First-principles data

ordered Ba0.5Sr0.5Ti0.5Zr0.5O3 (space group F-43m) | PBE0 | computed widest DOS gap near the Fermi level E_F 4.636 eV | computed energy separation between the highest filled and lowest empty states 4.636 eV
TaSi3C4 (space group P3m1), neutral Si vacancy (VSi) (site 2 of 3), 32 atoms per supercell, pure elements as reference | DFT (r2SCAN) (remark: doubtful: it includes the strain energy of another functional's geometry) | formation energy 5.23 eV
ordered Hf0.5Ti0.5O2 (space group I-4m2), (100) face, thickness t = 9.7 Å | hybrid DFT (HSE06) | computed bandgap energy 3.84 eV [measured: Hf0.5Ti0.5O2 (orthorhombic, Pbcn): optical gap = 3.42 eV (film, annealed, indirect allowed transition, XPS Hf:Ti 0.38:0.62, optical absorption)]
VBiMg2O6 (space group Pnma), neutral vanadium vacancy (Vac(V)), simulation box of 40 atoms | hybrid DFT (HSE06) | computed energy separation between the highest filled and lowest empty states 2.412 eV | total magnetic moment per cell 1 Bohr magnetons | maximum local spin moment 0.493 Bohr magnetons
Cd3SeTe2 (space group P3m1) | GLLB-SC | computed lowest direct bandgap 1.052 eV
lutetium orthoaluminate (space group Imma) | DFT (PBEsol) | ε(0) 32.9 [measured: LuAlO3 (hexagonal): static permittivity = 10 (film, accumulation capacitance)]
zinc-blende Si0.5Sn0.5, neutral Si vacancy (VSi), Sn-rich case, periodic cell with 32 atoms | PBE+rVV10L (remark: doubtful: it includes the strain energy of another functional's geometry) | formation energy 1.79 eV
ordered InP0.5Sb0.5 (space group P3m1), (11-20) face, thickness t = 8.9 Å | revPBE+D3(BJ) | computed bandgap energy 1.13 eV
titanium monosulphide (space group P-6m2) | DFT (LDA) (remark: doubtful: it includes the strain energy of another functional's geometry) | E_form -1.77 eV atom⁻¹ [measured: TiS (hexagonal, P63/mmc): formation enthalpy = -269 kJ/mol (298 K)]
ordered Hg0.5Cd0.5Se0.5Te0.5 (space group R3m), (11-20) face, thickness t = 6.8 Å | SCAN | ionization potential (IP) 5.45 eV
ordered SnS0.25Se0.5Te0.25 (space group Pm), two-dimensional crystal, 2-layer slab | HSE06@PBE | ionization potential (IP) 4.17 eV
Mg3CdH8 (space group Cmmm) | SevenNet-0 (machine-learned potential) | arithmetic mean of the Voigt and Reuss shear moduli 17.50 GPa | Young's modulus E in the Hill approximation 46.26 GPa | highest Γ-point phonon frequency of the simulation cell 1453 cm^-1 | Voigt-Reuss-Hill Poisson ratio ν_VRH 0.322 | aggregate compressional wave velocity V_P 5.040 km s⁻¹ | isotropic aggregate V_S 2.584 km s⁻¹
ordered Zr0.5Ti0.5N (space group R-3m) | DFT (PBE) | E_form -1.71 eV atom⁻¹
In3Ni2 (space group P-3m1) | DFT (PBE) | DOS within ~0.4 eV of E_F 0.356 states/eV per atom
anti-ThCr2Si2-type BiLa2O2, (101) face, thickness t = 7.7 Å | DFT (r2SCAN) | work function 2.05 eV
Mn2Mg3O5 (space group C2/m), neutral Mn-on-Mg antisite defect (MnMg) (site 1 of 2), 30 atoms per supercell, pure elements as reference | DFT (PBEsol) (remark: not the ground state) | formation energy 3.32 eV
tungsten mononitride (space group P6_3mc), neutral W vacancy (VW), simulation box of 36 atoms | r2SCAN+rVV10 | DOS within ~0.4 eV of E_F 0.560 states/eV per atom
ordered Cd0.6Zn0.3Hg0.1Se0.2Te0.8 (space group C2) | SevenNet-0 (machine-learned potential) | isotropic aggregate V_S 1.360 km s⁻¹ | Debye temperature Θ_D from the average sound velocity 142.4 K
ordered Mg0.5Hg0.5I2 (space group P2_1/m) | MS2 | directionally averaged hole effective mass (harmonic mean) 0.660 m₀
Ga2InN3 (space group P6_3mc), C at the N position (CN) (next to 1 Ga and 3 In), sublattice concentration 1/18 | DFT (PBEsol) (remark: doubtful: the moment doesn't fit the electron count, so bands are partly filled on this k-mesh) | total magnetic moment per cell 0.751 Bohr magnetons | maximum local spin moment 0.188 Bohr magnetons
2H-zinc monoselenide, (10-10) face, thickness t = 3.4 Å | PBE+D3(BJ) | ionization potential (IP) 5.61 eV [measured: ZnSe (F-43m): ionisation energy = 6.7 eV (approximate)]
ordered Ta0.75Nb0.25S2 (space group P-3m1) | rVV10 | mean atomic volume 20.0 Å^3/atom
Zr3CN2 (space group I4/mmm), (001) face, thickness t = 20.9 Å | DFT (PBEsol) (remark: doubtful: it includes the strain energy of another functional's geometry) | surface formation energy 1.47 J m⁻²
ordered Hf0.5Zr0.5 (space group P-6m2), Mo at the Hf position (MoHf), sublattice concentration 1/18 | DFT (PBEsol) | lattice parameter a 3.157 Å | c lattice constant 5.047 Å | average nearest-neighbor distance at the 12-coordinate dopant site 3.092 Å | relative change in mean atomic volume -1.037 %
AlInCO (space group P3m1) | PBE+D3(BJ) | DOS within ~0.2 eV of E_F 0.135 states/eV per atom
PbZr3O4F6 (space group Fm-3m), neutral Zr vacancy, 28-atom cell, from the pure elements | DFT (PBEsol) (remark: doubtful) | formation energy 16.95 eV
scheelite-type thorium orthogermanate, (001) face, thickness t = 8.6 Å | DFT (r2SCAN) | ⟨d_NN⟩ 1.862 Å | distance between the top and bottom atomic planes of the slab 7.459 Å | shortest interatomic distance 1.752 Å
GeSi2 (space group Pm), neutral Ge vacancy (site 4 of 4), 24-atom cell | DFT (PBE) | average outward relaxation of the first-neighbor shell around the defect -0.070 Å | largest displacement of a host atom 0.294 Å
zinc-blende GaAs (space group F-43m), (110) surface, 8.1 Å film | DFT (PBE) | ionization potential (IP) 4.96 eV [measured: ionisation energy = 5.47 eV ((110) face, 300 K, photoelectric threshold)]
copper monoxide (space group P4_2/mmc), (101) face, thickness t = 10.2 Å | PBE+D3 (remark: doubtful: it includes the strain energy of another functional's geometry) | surface formation energy 0.95 J m⁻²
SnSSe (space group Cm), sheet, 1 layer | PBE+D3(BJ) | cleavage energy 0.35 J m⁻²
MoRe3O12 (space group P4/mmm) | r2SCAN+rVV10 | DOS within ~0.4 eV of E_F 0.209 states/eV per atom